DFT results

DFT (r2SCAN) run on tetragonal TaNb₂Mo₃ intermetallic (P4/mmm) finished: interband ε2 (0.5 eV) = 52, interband ε2 (0.75 eV) = 33, interband ε2 (1 eV) = 28, interband ε2 (1.25 eV) = 29, interband ε2 (1.5 eV) = 25, interband ε2 (2 eV) = 18